First-principles data

formula & space group & system & method & remark & result \\
\hline
LiCo2GaO4 & C2/m & - & PBE & - & volume per atom 10.0 Å3/atom \\
Sc3AlN4 & Pmmm & -0.75% biaxial strain in the (100) plane & HSE03 & - & calculated lowest direct band-gap energy E_dir 1.087 eV \\
NaLiNb2O6 & R3 & - & HSEsol & - & calculated lowest direct band-gap energy E_dir 4.513 eV \\
In2GaAlN4 & P3m1 & - & PBE & - & unit cell dimension a 3.371 angstrom; lattice parameter c 11.04 angstrom; theoretical density 5.843 g/cm³; mean nearest-neighbour (NN) spacing 2.012 angstrom \\
CaGdCuO4 & I4mm & - & MACE-MPA-0 (machine-learned potential) & - & volume per atom 12.2 Å3/atom \\
AlCu & R-3m & uniaxial strain ε = +2.4% along [0001] & rSCAN & - & average DOS within approximately ±0.2 eV of the Fermi level 0.287 states/eV per atom; average band velocity magnitude at EF 9.578 10⁵ m/s \\
Sc2GaAlO6 & Cm & in the unit cell of In2GaAlO6 & HSEsol & - & calculated E_gap 5.09 eV \\
ZnSiO3 & Imm2 & -1% (010) biaxial strain & PET-OMat-S (machine-learned potential) & - & strain energy 2.880 meV per atom; mean in-plane normal stress in the tension-positive convention -5.227 GPa \\
TiWCo3Ni3 & Pmm2 & - & PBE & - & theoretical density 10.39 g/cm³; mean nearest-neighbour (NN) spacing 2.517 angstrom; unit cell dimension a 3.533 angstrom; cell parameter along the b axis 3.607 angstrom; lattice parameter c 7.333 angstrom; average of the 12 shortest interatomic distances from the Co site 2.545 angstrom \\
B1 ScS & - & - & PBEsol & - & average DOS within approximately ±0.2 eV of the Fermi level 0.507 states/eV per atom; average band velocity magnitude at EF 7.512 10⁵ m/s \\
Mo4S3Se4Te & Pm & uniaxial strain ε = +1% along [010] & PBE+D3(BJ) & - & unit cell dimension a 5.615 angstrom; cell parameter along the b axis 3.287 angstrom; lattice parameter c 12.60 angstrom; theoretical density 6.592 g/cm³; mean nearest-neighbour (NN) spacing 2.469 angstrom; minimum first-shell coordination distance d_min of Se 2.522 angstrom \\
AlBiO3 & R-3 & in the unit cell of TiBiO3 & optB88-vdW & - & calculated E_gap 1.89 eV \\
MoSSe & - & sheet, -1% biaxial strain in its plane & PBEsol & without LO-TO splitting & maximum zone-center phonon frequency (no LO-TO splitting) 446 cm-1 \\
Hf2ZrTiN4 & P2/m & -1% (001) biaxial strain & PBEsol & - & longest center-to-vertex distance in the Hf coordination polyhedron 2.247 angstrom; strain component in the direction normal to (001) 0.877 % \\
NaAgCl2 & P-3m1 & -2.25% (0001) biaxial strain & LDA & - & conduction-band effective mass 0.37 m_0 \\
BaSrPt2O6 & P-6m2 & pressure: 2.5 GPa & optB88-vdW & - & calculated lowest direct band-gap energy E_dir 1.941 eV \\